DFT results

compound & space group & system & theory & remark & result \\
\hline
Rh2Co3Ru & P-1 & - & DFT (PBEsol) & - & total magnetic moment per atom 0.81 μ_B/atom \\
rock-salt SnTe & Fm-3m & Hf substituting for Sn, 1 in 16 & MACE-MPA-0 (machine-learned potential) & - & substitution energy -0.33 eV \\
BiSb7S12 & Pm & - & r2SCAN+D3(BJ) & - & harmonic mean of the directional hole effective masses 0.735 m₀; formation energy referenced to the Pnma phases of Sb2S3 and Bi2S3 2.497 meV per atom \\
orthorhombic beryllium silicon nitride & Pna21 & - & HISS & - & calculated largest eigenvalue gap in the neighborhood of the Fermi level 7.263 eV; calculated E_gap (HOMO-LUMO) 7.263 eV \\
MnZn2N3 & Cmc21 & (100) face, thickness t = 9.4 Å & r2SCAN meta-GGA & not the ground state & electron affinity 4.28 eV \\
La2Au & Pnma & Ag on the Au site, 1 out of 8 & DFT (PBEsol) & - & substitution energy 1.20 eV \\
WRu4 & I4/m & - & DFT (PBEsol) & - & V/N 13.9 Å³/atom \\
Sc4Ru3Co & I4/mmm & neutral C in an interstitial position, 32-atom cell, chemical potentials of the pure elements & MACE-MPA-0 (machine-learned potential) & - & defect formation energy -0.08 eV \\